According to DFT (PBEsol), the (10-10) surface of wurtzite ZnTe (P63mc) (3.7 Å film) has an E_vac − E_VBM of 5.38 eV. In the lab, ZnTe (F-43m) shows an ionisation energy of 5.79 eV.

According to DFT (PBE), the (112̄0) facet of InBP₂ (No. 160) (3.7 Å thin film) has an E_vac − E_VBM of 5.36 eV.

At the DFT (r2SCAN) level, Al substituting for Co (site 2 of 3) in FeCo5 (P-6m2) (20% Al) shows a N(E) within ~0.4 eV of EF of 0.812 states/eV per atom, a spin polarisation in the vicinity of the Fermi level of -64.87 %, a net magnetic moment of the simulation cell (spin only) of 9.281 Bohr magnetons and a maximum local spin moment of 2.991 Bohr magnetons.

According to rSCAN, the (100) facet of Al₅Zn₂ (No. 12) (9.4 Å thin film) has a N(E) within ~0.2 eV of EF of 0.402 states/eV per atom.

According to r2SCAN+D4, a 2D sheet of γ-InSe (No. 160) (thickness of 3 layers) has an orientationally averaged effective hole mass (harmonic average) of 1.506 mₑ.

At the DFT (r2SCAN) level, Ge_Al in AlGaNP (No. 160) (1/7 substitution) shows a substitution energy of 1.51 eV.

At the DFT (PBEsol) level, ZrW3O8 (P1) shows a mass density of 10.17 g/cm³, a mean nearest-neighbour (NN) spacing of 2.029 angstrom, a lattice constant a of 4.752 angstrom, a b lattice parameter of 4.943 angstrom, a c lattice constant of 5.525 angstrom and a Zr–neighbour distance averaged over the 7 closest atoms of 2.143 angstrom.

At the vdW-DF2 level, a (001) film of MgZnO2 (about 9 Å thick ({100} on the underlying cubic axes), with Sn for the outermost Zn) shows an E_vac − E_VBM of 4.55 eV.

At the DFT (PBEsol) level, the (001) facet of MnP-type PdGe (No. 62) (9.3 Å thin film) shows a surface formation energy of 1.44 J m⁻².

At the DFT (PBE) level, Cu_Al⁰ in Al₂CuAgO₄ (No. 187) (supercell size: 32 atoms) shows a mean outward relaxation of the nearest neighbours around the defect of 0.084 angstrom and a greatest distance moved by any host atom of 0.090 angstrom.

According to DFT (PBEsol), Cl substituting for Se in ZrHfS3Se (P3m1) (1 in 4) has a calculated largest energy gap near the Fermi level of 0.506 eV and a calculated E_LUMO − E_HOMO of 0.000 eV.

According to DFT (PBE), Oᵢ⁰ in In₂Au (No. 129) (supercell size: 24 atoms) has a N(E) within ~0.4 eV of EF of 0.370 states/eV per atom.

According to SevenNet-l3i5 (machine-learned potential), the (110) facet of zinc-blende BiTl (5.0 Å thin film) has a surface formation energy of 0.19 J m⁻².

At the DFT (PBEsol) level, N_O in stishovite (SiO₂) (No. 136) (1/16 substitution) shows a net magnetic moment of the simulation cell (spin only) of 1 Bohr magnetons and a maximum local spin moment of 0.526 Bohr magnetons.

According to DFT (r2SCAN), the (100) surface of rutile VO2 (P42/mnm) (9.1 Å film) has a N(E) within ~0.2 eV of EF of 0.369 states/eV per atom, a spin polarisation in the vicinity of the Fermi level of 100 % and a maximum local spin moment of 1.455 Bohr magnetons.

At the DFT (PBE) level, the (100) facet of SnZnO₃ (No. 12) (6.3 Å thin film) shows a conduction band minimum below the vacuum level of 5.61 eV.

At the DFT (PBEsol) level, PbSnGe₂Se₂S₂ (No. 1) shows a Pb–neighbour distance averaged over the 6 closest atoms of 2.962 angstrom.

According to MACE-MPA-0 (machine-learned potential), Ga₆P₃SbAs₂ (No. 6) has an arithmetic mean of the Voigt and Reuss shear moduli of 36.05 GPa, a VRH-averaged elastic modulus E of 91.89 GPa, a maximum zone-centre phonon frequency ω_max of the modelled cell of 346.3 cm-1, an excess enthalpy over a mechanical mixture of Pm Ga₂PAs and Pm Ga₂PSb of 9.553 meV atom⁻¹, a Poisson's ratio νH in the Hill approximation of 0.275 and an empirically predicted hardness HV of 5.444 GPa.

According to DFT (r2SCAN), the (0001) surface of hexagonal WSi2 (P6222) (6.6 Å film) has a mean nearest-neighbour (NN) spacing of 2.515 angstrom, a separation of the film's two opposite outermost atomic planes of 4.538 angstrom and a shortest interatomic distance of 2.438 angstrom.

According to DFT (PBEsol), TiHfB₂ (No. 11) has a N(E) within ~0.4 eV of EF of 0.533 states/eV per atom.

According to DFT (PBE), AgAu (No. 187) has a lattice constant a of 2.913 angstrom, a c lattice constant of 4.857 angstrom, a mass density of 14.18 g/cm³, a mean nearest-neighbour (NN) spacing of 2.913 angstrom and a shortest interatomic distance of 2.913 angstrom.

According to PET-OMat-S (machine-learned potential), Se_As (site 1 of 2) in Al₇P₂As₂Sb₃ (No. 8) (1/6 substitution) has a substitution energy of 0.11 eV.

At the DFT (r2SCAN) level, CuZnAsBr (R3m) shows a N(E) within ~0.2 eV of EF of 0.235 states/eV per atom and an average Fermi velocity of 7.048 10⁵ m/s.

According to DFT (PBEsol), a slab model of the (101̄0) surface of Hf (roughly 11 Å in thickness, outermost Hf sites occupied by Ti) (remark: doubtful) has a N(E) within ~0.2 eV of EF of 1.674 states/eV per atom, a maximum local spin moment of 0.000 Bohr magnetons and a spin polarisation in the vicinity of the Fermi level of 17.06 %.